DFT results

Within DD-RSH-CAM, Li substituting for Zn (Li_Zn) in ordered ZnTe₀.₅Se₀.₅ in R3m (site 3a: 0 0 0.49) is found to have a trap level Et − Ev (0/-) of 0.06 eV and a trap depth Ec − Et (0/-) of 1.94 eV.
Within r2SCAN+rVV10, a self-localized hole in Cs₃Al₂Sb₃ in P2₁/m (remark: no self-trapped carrier was found) is found to have an energy gain upon self-trapping of 0.00 eV.
Nd on Mo's site in NdMoO4Br in P-1 (site 2i at 0.27 0.59 0.63) was studied in hybrid DFT (HSE06) (remark: 4f levels left out), where its trap level Et − Ev (-/3-) equals 1.56 eV and its trap depth Ec − Et (-/3-) equals 1.50 eV.
Within r2SCAN with HSE06 band edges, a Cu interstitial defect (Cuᵢ) in witherite (BaCO₃) in Pnma is found to have a trap level Et − Ev (2+/+) of 1.03 eV, a trap depth Ec − Et (2+/+) of 5.24 eV, a trap level Et − Ev (+/-) of 4.58 eV and a trap depth Ec − Et (+/-) of 1.70 eV.